| Crystal | Symmetry | System | Functional | Remark | Result |
|---|---|---|---|---|---|
| hydroxylated m-HfO2(-111) slab with 2.3 singly coordinated and 2.3 bridge-bonded OH groups per nm² of surface | - | C atom (in C9H24HfN3O3; bonded to 2 H, N and C; one of 2 alike) of the adsorbed product of the step O-Hf(NEtMe)3* + O3 → O-Hf(NEtMe)2(NMeCHMe-OOOH)* (earlier: Hf(NEtMe)4 binds at O-H and loses NEtMe as HNEtMe), coverage 0.76 per nm² | r2SCAN on r2SCAN+rVV10 geometries | the product may have lower forms | Bader charge of C (ground state) 0.45 e; Bader charge of C (with the core hole, counting its charge) -0.71 e; adsorbate's gain of Bader electrons with the core hole (which overstates the charge transfer) 0.15; range of the initial-state C 1s shifts over the like atoms (highest less lowest) 0.18 eV |
| clean NiAl(110) slab | - | C atom (bonded to O and Cr; one of 4 alike) of intact adsorbed Cr(CO)6, coverage 1.08 per nm² | r2SCAN on r2SCAN+rVV10 geometries | at best metastable, as a reacted form is lower | Bader charge of C (ground state) 0.86 e; Bader charge of C (with the core hole, counting its charge) 0.24 e; adsorbate's gain of Bader electrons with the core hole (which overstates the charge transfer) 0.97; range of the initial-state C 1s shifts over the like atoms (highest less lowest) 0.11 eV |
| a-InGaZnO4 with OH coverage of 6.9 nm⁻² | - | C atom (bonded to O, and to O and Ga of the surface) of intact adsorbed CO, coverage 0.86 per nm² | r2SCAN on r2SCAN+rVV10 geometries | one small patch, and a learned potential made the glass; the surface is metastable, as it has a lower form; at best metastable, as a reacted form is lower; a bond of the surface opens | Bader charge of C (ground state) 1.32 e |
| beta-Si3N4 | - | carbon interstitial defect, charge -2, on the N site with 3 Si at 1.73 to 1.74 Å, atom: C with 1 N at 1.50 Å and 3 Si at 1.80 to 1.83 Å, part of the defect | r2SCAN meta-GGA | - | Bader charge of C (ground state) -1.84 e |
| 4H-SiC | - | vacant carbon site next to a nitrogen-on-carbon substitution, 4H polytype, charge -1, on the C site with 4 Si at 1.89 Å and the C site with 4 Si at 1.88 to 1.90 Å, atom: C with 4 Si at 1.84 to 1.89 Å, 3.2 Å from the defect | r2SCAN meta-GGA | - | Bader charge of C (ground state) -2.76 e; change in the Bader charge of C (from the perfect crystal) -0.03 e |
| Mo(110) with half a monolayer of O adsorbed at three-fold hollows in a (2×1) pattern | - | C atom (in C6H16NSi; bonded to H, N and 2 C; one of 2 alike) of reacted SiH3(NiPr2) (split into C6H16NSi (on O) and H (on Mo)), coverage 0.89 per nm² | r2SCAN on r2SCAN+rVV10 geometries | other products may be lower | Bader charge of C (ground state) 0.41 e |
| SiO2(101) (α-cristobalite, single SiOH: 4.9 nm⁻²) | - | C atom (in C16H36MgN4; bonded to 3 H and C; C-C 1.50 Å; one of 2 alike) of reacted bis(N,N'-diisopropylacetamidinato)magnesium (turned into C16H36MgN4 (with H2 from the slab, on O)), coverage 0.61 per nm² | r2SCAN on r2SCAN+rVV10 geometries | other products may be lower | Bader charge of C (ground state) -0.02 e; Bader charge of C (with the core hole, counting its charge) -1.15 e; adsorbate's gain of Bader electrons with the core hole (which overstates the charge transfer) 0.06; range of the initial-state C 1s shifts over the like atoms (highest less lowest) 0.21 eV |
| O-covered Ir(111) (0.25 ML, fcc sites, 2×2) | - | C atom (in C4F5; bonded to F and C, and to O of the surface) of reacted hexafluorobutadiene (split into F (on Ir) and C4F5 (on Ir and O)), coverage 0.98 per nm² | r2SCAN on r2SCAN+rVV10 geometries | other products may be lower | Bader charge of C (ground state) 1.67 e; Bader charge of C (with the core hole, counting its charge) 0.58 e; adsorbate's gain of Bader electrons with the core hole (which overstates the charge transfer) 1.50 |
| gaseous triphenylbismuth (BiPh3) | - | C atom (bonded to H and 2 C; the highest in binding energy of 3 such; one of 3 alike), isolated molecule | r2SCAN on r2SCAN+rVV10 geometries | - | Bader charge of C (ground state) -0.12 e; Bader charge of C (with the core hole, counting its charge) -1.25 e |
| clean RuAl(110) slab | - | C atom (in CH3; bonded to 3 H, and to Al and 2 Ru of the surface) of reacted GaMe3 (split into CH3Ga (on Ru), CH3 (on Ru) and CH3 (on Al and Ru)), coverage 1.00 per nm² | r2SCAN on r2SCAN+rVV10 geometries | other products may be lower | Bader charge of C (ground state) -0.65 e; Bader charge of C (with the core hole, counting its charge) -1.29 e; adsorbate's gain of Bader electrons with the core hole (which overstates the charge transfer) 0.64 |
| uncovered (111) face of CoSi2 with a terminal silicon–cobalt–silicon trilayer | - | C atom (in C2H3O; bonded to O and C, and to Co of the surface) of reacted acetic acid (split into C2H3O (on Co and Si) and OH (on Si)), coverage 0.91 per nm² | r2SCAN on r2SCAN+rVV10 geometries | other products may be lower | Bader charge of C (ground state) 0.47 e; Bader charge of C (with the core hole, counting its charge) -0.38 e; adsorbate's gain of Bader electrons with the core hole (which overstates the charge transfer) 1.12 |
| bare, unpassivated (0001) surface of the α polymorph of Al2O3 | - | C atom (bonded to 3 H and Ga, and to Al of the surface) of intact adsorbed GaMe3, coverage 0.73 per nm² | r2SCAN on r2SCAN+rVV10 geometries | at best metastable, as a reacted form is lower | Bader charge of C (ground state) -0.74 e; Bader charge of C (with the core hole, counting its charge) -1.38 e; adsorbate's gain of Bader electrons with the core hole (which overstates the charge transfer) 0.16 |
| AlN | - | hydrogen interstitial defect next to a carbon-on-nitrogen substitution, charge 0, atom: C with 1 H at 1.09 Å and 4 Al at 1.94 to 1.99 Å, part of the defect | r2SCAN meta-GGA | - | Bader charge of C (ground state) -2.27 e |
| bare Ru(0001) | - | C atom (bonded to 3 H and Si; one of 3 alike) of intact adsorbed SiMe3Cl, coverage 0.99 per nm² | r2SCAN on r2SCAN+rVV10 geometries | at best metastable, as a reacted form is lower | Bader charge of C (ground state) -0.76 e; Bader charge of C (with the core hole, counting its charge) -1.45 e; adsorbate's gain of Bader electrons with the core hole (which overstates the charge transfer) 0.34; range of the initial-state C 1s shifts over the like atoms (highest less lowest) 0.15 eV |
| InN | P63mc | C on N's site at the I1 stacking fault on (0001), charge -1 | r2SCAN meta-GGA | - | Bader charge of C (on the site nearest the fault plane) -1.50 e; distance from C to its nearest atom (on the site nearest the fault plane) 2.15 Å; Bader charge of C (far from the fault) -1.51 e; distance from C to its nearest atom (far from the fault) 2.148 Å |
| Si0.5Ge0.5(100)-(2×1), with one H on each dimer atom | - | C atom (in CO; bonded to O, and to Si and Ge of the surface) of reacted CO (inserted into a surface Ge-Si bond), coverage 0.82 per nm² | r2SCAN on r2SCAN+rVV10 geometries | one random arrangement of the alloy; other products may be lower; less sure, as electrons probably drifted into a level that the hole pulls down | Bader charge of C (with the core hole, counting its charge) -0.40 e; adsorbate's gain of Bader electrons with the core hole (which overstates the charge transfer) 0.89 |
| bare NiSi (010) substrate (Pnma axes, b < a, c) | - | C atom (in C5H5; bonded to H and 2 C, and to Si of the surface) of reacted MgCp2 (split into C5H5Mg (on Ni) and C5H5 (on Ni and Si)), coverage 0.89 per nm² | r2SCAN on r2SCAN+rVV10 geometries | the thin slab distorts; the surface is metastable, as it has a lower form; other products may be lower | Bader charge of C (ground state) -0.64 e; Bader charge of C (with the core hole, counting its charge) -1.37 e; adsorbate's gain of Bader electrons with the core hole (which overstates the charge transfer) 0.65 |
| clean C54 TiSi2(001) surface | - | C atom (in C8H21N2Si; bonded to N and 3 C; one of 2 alike) of reacted SiH2(NHtBu)2 (split into C8H21N2Si (on Si and Ti) and H (on Si)), coverage 0.64 per nm² | r2SCAN on r2SCAN+rVV10 geometries | the thin slab distorts; the surface is metastable, as it has a lower form; other products may be lower | Bader charge of C (ground state) 0.34 e |
| bare TiN(100) | - | C atom (bonded to 3 H and Si; one of 3 alike) of intact adsorbed SiHMe3, coverage 0.86 per nm² | r2SCAN on r2SCAN+rVV10 geometries | - | Bader charge of C (ground state) -0.80 e; range of the initial-state C 1s shifts over the like atoms (highest less lowest) 0.09 eV |
| gaseous tris(isopropylcyclopentadienyl)lanthanum (La(iPrCp)3) | - | C atom (bonded to H, 2 C and La; C-C 1.41 Å, C-La 2.85 Å; one of 6 alike), isolated molecule | r2SCAN on r2SCAN+rVV10 geometries | - | Bader charge of C (ground state) -0.12 e; Bader charge of C (with the core hole, counting its charge) -1.26 e; range of the initial-state C 1s shifts over the like atoms (highest less lowest) 0.09 eV |
| clean MgO(100) slab | - | C atom (bonded to 3 H and N; one of 6 alike) of intact adsorbed ZrCp(NMe2)3, coverage 0.71 per nm² | r2SCAN on r2SCAN+rVV10 geometries | a bond of the surface opens | Bader charge of C (ground state) 0.31 e; Bader charge of C (with the core hole, counting its charge) -0.78 e; adsorbate's gain of Bader electrons with the core hole (which overstates the charge transfer) 0.14; range of the initial-state C 1s shifts over the like atoms (highest less lowest) 0.21 eV |
| gaseous triethylindium (InEt3) | - | C atom (bonded to 3 H and C; one of 3 alike), isolated molecule | r2SCAN on r2SCAN+rVV10 geometries | - | Bader charge of C (ground state) 0.05 e; Bader charge of C (with the core hole, counting its charge) -1.09 e |
| Si(100)(2×1) with 0.5 ML NH2 and 0.5 ML H paired on each dimer, with NH2 confined to one side of the row | - | C atom (in C9H24HfN3; bonded to 2 H, N and C; one of 3 alike) of the adsorbed product of the step N-H* + Hf(NEtMe)4 → N-Hf(NEtMe)3* + HNEtMe, coverage 0.85 per nm² | r2SCAN on r2SCAN+rVV10 geometries | the product may have lower forms | Bader charge of C (ground state) 0.43 e; Bader charge of C (with the core hole, counting its charge) -0.73 e; adsorbate's gain of Bader electrons with the core hole (which overstates the charge transfer) 0.12; range of the initial-state C 1s shifts over the like atoms (highest less lowest) 0.33 eV |
| bare Rh(111) | - | C atom (in C4MoO4; bonded to O and Mo, and to Rh of the surface) of reacted Mo(CO)6 (split into C4MoO4 (on Rh) and 2 × CO (on Rh)), coverage 1.01 per nm² | r2SCAN on r2SCAN+rVV10 geometries | other products may be lower | Bader charge of C (ground state) 0.75 e; Bader charge of C (with the core hole, counting its charge) 0.08 e; adsorbate's gain of Bader electrons with the core hole (which overstates the charge transfer) 0.98 |
| bare GaN(10-10) | - | C atom (in CH3In; bonded to 3 H and In) of reacted InMe3 (split into CH3In (on Ga and N), CH3 (on N) and CH3 (on Ga)), coverage 1.01 per nm² | r2SCAN on r2SCAN+rVV10 geometries | other products may be lower | Bader charge of C (ground state) -0.38 e; Bader charge of C (with the core hole, counting its charge) -1.22 e; adsorbate's gain of Bader electrons with the core hole (which overstates the charge transfer) 0.39 |
| gaseous 1-isopropylcyclopentadiene (iPrCpH) | - | C atom (bonded to H and 2 C; C-C 1.35 to 1.50 Å), isolated molecule | r2SCAN on r2SCAN+rVV10 geometries | - | Bader charge of C (ground state) -0.04 e; Bader charge of C (with the core hole, counting its charge) -1.20 e |
| gaseous 1,2,4-triazole | - | C atom (bonded to H and 2 N; C-N 1.32 to 1.36 Å), isolated molecule | r2SCAN on r2SCAN+rVV10 geometries | - | Bader charge of C (ground state) 1.04 e; Bader charge of C (with the core hole, counting its charge) -0.21 e |
| Ni2Si | Pnma, orthorhombic | carbon interstitial defect, most stable site, C next to 2 Si and 4 Ni | r2SCAN meta-GGA | - | Bader charge of C -1.90 e; Bader volume of C 9.8 Å³ |
| clean monoclinic ZrO2(-111) surface | - | C atom (in C3H9Si; bonded to 3 H and Si; one of 3 alike) of reacted SiMe3(NHSiMe3) (split into C3H9Si (on O) and C3H10NSi (on Zr)), coverage 0.75 per nm² | r2SCAN on r2SCAN+rVV10 geometries | other products may be lower | Bader charge of C (ground state) -0.73 e; Bader charge of C (with the core hole, counting its charge) -1.40 e; adsorbate's gain of Bader electrons with the core hole (which overstates the charge transfer) 0.11; range of the initial-state C 1s shifts over the like atoms (highest less lowest) 0.17 eV |